Simulation summary

Within RPA@r2SCAN, NiAs-type MgS (space group P63/mmc) is found to have an E − E<sub>ZB</sub> of -13.78 meV atom⁻¹.